[r2SCAN] TaNb2Be2 in P4/mbm: compression modulus = 177 GPa
[the study of adsorption in HSE06 (starting from r2SCAN's structures)] Hf4ZrN6 in Cmcm, (130) surface: ΔE_ads(CO) at the HSE06 level = -1.532 eV